Ca3Zn5O8 (P3m1) by r2SCAN+rVV10 => direction-averaged hole mass mh (harmonic mean) 1.306 m_0
MgLaCuP2 (P3m1), (11-20) biaxial strain, ε = -2.4% by DFT-r2SCAN => strain component in the direction normal to (11-20) 1.645 %
RbK2ScCl6 (R-3), uniaxially strained by +1.5% along [11-20], zero transverse strain by DFT-HSE06 => calculated band gap Eg 5.8 eV
In (Pm-3n) by DFT-r2SCAN => electronic DOS in a window of about ±0.2 eV centered on the Fermi energy 0.457 states/eV per atom
Au5SiSb (P4/mmm) by MACE-MPA-0 (machine-learned potential) => wavenumber of the lowest-lying optical phonon at the Brillouin zone centre (negative if imaginary) 34.51 cm^-1
ferroelectric LiTaO3 (R3c), -3% axial strain in the [0001] direction by optB88-vdW => calculated band gap Eg 4.0 eV; vs experiment: unstrained LiTaO3 (R3c): band gap 4.7 eV
ordered In0.75Al0.25N (P-43m), (001) biaxial strain, ε = -1% by DFT-r2SCAN => theoretical density 6.322 g/cc, mean NN distance 2.003 Å, d_min(Al–first shell) 1.911 Å, distance from Al to its farthest first-shell neighbor 1.911 Å, strain component in the direction normal to (001) 1.228 %
RbAgTe (P4/nmm) by PET-OMAD-S (machine-learned potential) (remark: without LO-TO splitting) => highest Γ-point phonon frequency 115 cm^-1